Computed values

## CsLiGd2O4 [Cmcm]
DFT-r2SCAN results
B/G: 1.93
longitudinal speed of sound: 4.80 km s⁻¹
transverse elastic wave velocity v_t: 2.66 km s⁻¹
Debye sound velocity v_D: 2.96 km s⁻¹
Debye temperature: 351 K
lower limit of lattice thermal conductivity: 0.89 W/(m·K)

## Ce4B2N5 [C2/m, monoclinic]
DFT-r2SCAN results
remark: metallic, and in good metals electrons carry most of the heat
B/G: 1.53
longitudinal speed of sound: 6.02 km s⁻¹
transverse elastic wave velocity v_t: 3.56 km s⁻¹
Debye sound velocity v_D: 3.94 km s⁻¹
Debye temperature: 490 K
lower limit of lattice thermal conductivity: 1.3 W/(m·K)